{"compound": "IrTi2Zn2", "space_group": "Cmmm, orthorhombic", "method": "r2SCAN", "avg. Bader vol. (Ti) [Å3]": 10.5, "avg. Bader vol. (Ir) [Å3]": 22.4, "avg. Bader vol. (Zn) [Å3]": 15.5}
{"compound": "Ir2RhSr2", "space_group": "Immm, orthorhombic", "method": "r2SCAN", "avg. Bader vol. (Sr) [Å3]": 18.6, "avg. Bader vol. (Rh) [Å3]": 24.4, "avg. Bader vol. (Ir) [Å3]": 25.8}
{"compound": "Co13Ni2", "space_group": "P-1, triclinic", "method": "r2SCAN", "avg. Bader vol. (Co) [Å3]": 10.9, "avg. Bader vol. (Ni) [Å3]": 11.2}
{"compound": "NNb3Zn", "space_group": "Cmcm, orthorhombic", "method": "r2SCAN", "avg. Bader vol. (Nb) [Å3]": 15.2, "avg. Bader vol. (Zn) [Å3]": 16.5, "avg. Bader vol. (N) [Å3]": 10.1}
{"compound": "Au2Ga5Mg12", "space_group": "C2/m, monoclinic", "method": "r2SCAN", "avg. Bader vol. (Mg) [Å3]": 8.4, "avg. Bader vol. (Au) [Å3]": 48.0, "avg. Bader vol. (Ga) [Å3]": 36.0}
{"compound": "Ag2Br3Rb", "space_group": "Cmcm, orthorhombic", "method": "r²SCAN+rVV10", "avg. Bader vol. (Rb) [Å3]": 29.4, "avg. Bader vol. (Ag) [Å3]": 22.4, "avg. Bader vol. (Br) [Å3]": 36.4}
{"compound": "NbO8SrV2", "space_group": "P-3m1, trigonal", "method": "r²SCAN+U", "avg. Bader vol. (Sr) [Å3]": 17.8, "avg. Bader vol. (Nb) [Å3]": 9.4, "avg. Bader vol. (V) [Å3]": 7.8, "avg. Bader vol. (O) [Å3]": 16.9}
{"compound": "Bi2F8Fe", "space_group": "C2/m, monoclinic", "method": "r²SCAN+U+rVV10", "avg. Bader vol. (Bi) [Å3]": 15.2, "avg. Bader vol. (Fe) [Å3]": 9.7, "avg. Bader vol. (F) [Å3]": 11.3}